crystal	case	theory	Bader charge of Ge (mean over 4 atoms 2.4 Å from the defect's centre) [e]	Bader charge of Ge (mean over 11 atoms 4.0 Å from the defect's centre) [e]
Ge-I	Ag at a substitutional site, using measured cell parameters, net charge -3	DFT-r2SCAN	0.07	-0.01